Calculated properties

## Si-I, diffusion of the Ga_Si-Vac_Si complex, path: the lowest for long-range travel, charge -1
HSE06 results
remark: the same calculation in r2SCAN missed its lab check
migration volume (positive if pressure raises the barrier): -14.0 Å^3
rate of change of the diffusion barrier with equibiaxial tensile strain in the (001) plane, lowest value over orientations: 106 meV/%
biaxial strain sensitivity of the activation energy for migration, (001) plane, tension positive, signed maximum over orientations: 111 meV/%
(∂E_m/∂ε)_min over orientations, uniaxial stress along [110], tension positive: -18 meV/%
(∂E_m/∂ε)_max over orientations, uniaxial stress along [110], tension positive: 122 meV/%

## amorphous Al₂O₃ bearing 7.2 OH groups per square nanometer, Si atom (bonded to N and 3 C) of intact adsorbed SiMe3(NMe2), coverage 0.90 per nm²
r²SCAN ΔSCF on r²SCAN+rVV10 geometries results
remark: not checked against measurements; one small patch, and a learned potential made the glass; the surface is metastable, as it has a lower form
binding-energy shift ΔE_B of the Si 2p3/2 level from that of Si bound to N and 3 C in gaseous (CH3)3SiN(CH3)2: 0.46 eV
initial-state part of the Si 2p3/2 shift (relative to Si bonded to N and 3 C in gaseous SiMe3(NMe2)): 1.24 eV
final-state (screening) part of the Si 2p3/2 shift (relative to Si bonded to N and 3 C in gaseous SiMe3(NMe2)): -0.78 eV

## planar-constrained hexagonal h-GaN with 16.7% of the cations replaced by Gd, clamped to the wurtzite phase's (0001) plane at -2% biaxial strain, one quasi-random Ga40Gd8N48 cell
r²SCAN+rVV10 results
average Bader charge of Ga: 1.62 e
average Bader charge of Gd: 1.93 e
average Bader charge of N: -1.67 e

## gaseous RhCp(C2H4)2, name: (cyclopentadienyl)bis(ethylene)rhodium
ωB97M-V//ωB97X-D3(BJ) results
C 2p AO contribution to the ionized MO (vertical ionization): 73 %
Rh 4d AO contribution to the ionized MO (vertical ionization): 23 %
RMS radius of the vertically ionized orbital: 2.1 Å